Calculated properties

Calculations on a bilayer of GaSe-type GaInS2 (S-Ga-In-S from the bottom) in AbbA CbbC stacking (sites labeled bottom to top, uppercase for anions and lowercase for cations) with optB86b-vdW (remark: not checked against measurements) yield an absolute VBM position (referenced to the vacuum above) of -6.526 eV and a conduction band minimum relative to the top vacuum level of -5.138 eV.
With optB86b-vdW, we obtain for a bilayer of GaSe-type Ga2SSe (Se-Ga-Ga-S from the bottom) on HfS2 in AbC BaaB stacking (site letters run upward, cations lowercase and anions uppercase, layers constrained to equal in-plane lattice constants) (remark: not checked against measurements) an absolute VBM position (referenced to the vacuum above) of -6.273 eV and a conduction band minimum relative to the top vacuum level of -5.537 eV.